Simulation summary

| Formula | Symmetry | Method | Magnetic moment [μB per atom] |
|---|---|---|---|
| CsSc₆Se₈ | P2/m | r2SCAN meta-GGA | 0.00 |